DFT results

When a C atom (in CO; bonded to O, and to 3 Ru of the surface) of reacted W(CO)6 (split into C5O5W (on Ru) and CO (on Ru)) on bare Ru(0001) surface (coverage 0.99 per nm²) is calculated with r²SCAN ΔSCF on r²SCAN+rVV10 geometries (remark: its lab check passed, but had no case like this; other products may be lower), the core-level C 1s binding energy (from the Fermi level, calibrated to one measured line) is 285.07 eV. We ran transition-state theory on r²SCAN+rVV10 on the reaction O-H* + Hf(MeCp)2Me(OMe) → O-Hf(MeCp)2(OMe)* + CH4 (Hf(MeCp)2Me(OMe) = methoxo(methyl)bis(methylcyclopentadienyl)hafnium) on amorphous Al2O3 with 7.2 OH per nm² (2.22 nm² cell, gas at 10 Pa) (remark: not checked against measurements; one patch of a glass that a learned potential made; the slab has a lower form) and found that its Arrhenius activation energy of desorption of the gaseous product (250 °C) is 0.16 eV, its log10 of the prefactor of desorption of the gaseous product in s⁻¹ (250 °C) is 13.6 and its log10 of the rate constant of desorption of the gaseous product in s⁻¹ (250 °C) is 12.1. When interstitial Cu in alpha-AlF3 (R-3c) is calculated with HSE06 hybrid DFT (remark: a lower state may be missing; this method missed its lab check on levels), the emission width at 300 K (electron capture at charge +2) is 0.90 eV. We ran HSE06 on r²SCAN geometries on a Ga atom (bonded to 5 O; 2.57 Å from the defect) at interstitial H (charge -1; as H on metal; nearest metals In at 1.9 Å, In at 1.9 Å, Ga at 2.5 Å, Ga at 2.6 Å and In at 3.2 Å) in amorphous In-Ga oxide (In:Ga = 2:1) (remark: such values missed their lab check; a learned potential made the glass; usually not the lowest form at this charge; includes a lasting rearrangement of the glass) and found that its quadrupole coupling C_Q of ⁷¹Ga is -12.9 MHz. When B on Si's site next to a vacancy of N in β-Si3N4 (P63/m) (charge +1, spin 1/2, on the N site with 3 Si at a mean 1.73 Å, about Cs symmetry, nucleus: N with 3 Si at 1.73 to 1.75 Å, 3.36 Å from the atom with the most spin, mean of 2 alike) is calculated with HSE06 hybrid DFT (remark: this charge is never the stable one), the isotropic ¹⁴N hyperfine coupling a is 1.11 MHz, the axial ¹⁴N hyperfine coupling b (A∥ = a + 2b) is 0.93 MHz, the quadrupole coupling eQVzz/h of ¹⁴N is -1.99 MHz, the field-gradient asymmetry η is 0.10, the net spin on the atom (in its Voronoi cell) is 0.023 electrons and the net s spin on the atom (in its PAW sphere) is 0.001 electrons. We ran HSE06 hybrid DFT on an interstitial H atom near the interface of Al<sub>2</sub>O<sub>3</sub> with GaN(0001) (0.8 Å into the GaN from interface 2, the N face, (000-1), of GaN against Al2O3, bonded to 1 N at charge +1, bonded to 3 Al at charge -1) (remark: one site in one model; its depth differs with its charge; this method missed its lab check) and found that its transition level above valence band of GaN (+1/-1) is 2.93 eV, its transition level below conduction band of GaN (+1/-1) is 0.28 eV, its transition level above valence band of amorphous Al2O3 (+1/-1) is 4.38 eV and its transition level below conduction band of amorphous Al2O3 (+1/-1) is 1.06 eV. We ran r2SCAN meta-GGA on a (311) slab of cubic MgAl<sub>2</sub>O<sub>4</sub> (Fd-3m, No. 227) (spinel structure, 14.6 Å slab, relaxed in the 1×1 cell, a cut that shares one atomic plane's atoms between the two sides, with O outermost on both sides, on one of the slab's two faces, for the Al atom 0.94 Å below the outermost atom) (remark: may depend on the slab's thickness) and found that its outward displacement from the bulk site is -0.09 Å, its lateral displacement from the bulk site is 0.14 Å, its Bader charge is 2.49 e and its shortest Al-O distance is 1.842 Å. When a hydrogen ion (proton) bound to O at the 180° ferroelectric domain wall on (100) in polar orthorhombic (Pca2₁) Hf<sub>0.5</sub>Zr<sub>0.5</sub>O<sub>2</sub> (with the tetragonal pattern kept and the polar layers in register, cations ordered in planes that alternate along c, charge +1, defect at (0.25, 0.75, 0.25) of the non-polar parent's cell, 3-fold O site, one defect per 51 Å² of wall) is calculated with r²SCAN+rVV10 (remark: not checked against measurements; uncorrected for its images' field, which can attract the wall), the size of its energy difference between the two domains is 0.022 eV.